Computed values

According to DFT (r2SCAN), monoclinic Ti₄Ta₂C₅ [C2/m, #12] has a B0 of 231 GPa.

At the r²SCAN+rVV10 level, rhombohedral LaYZnGaGeAsO₂ [R3m, #160] shows a B0 of 93 GPa.

According to r²SCAN+U, tetragonal Ag₂BiNi₂V₂O₈(AsO₄) [I4₁/acd, #142] has a B0 of 121 GPa.

According to DFT (r2SCAN), tetragonal CoNiBe₂ [P4/mmm, #123] has a B0 of 208 GPa.

At the DFT-PBEsol level, trigonal Li₂ScAg₁₁B₄ [P3̄m1, #164] shows a B0 of 96 GPa.

According to DFT (r2SCAN), beta′-MoO₃ has a B0 of 34 GPa.

According to DFT (r2SCAN), trigonal Ca₂Al₃Zr₁₄N₁₉ [P3m1, #156] has a B0 of 229 GPa.

According to DFT (r2SCAN), tetragonal Pb₄Lu₂O₇ [P4̄2m, #111] has a B0 of 34 GPa.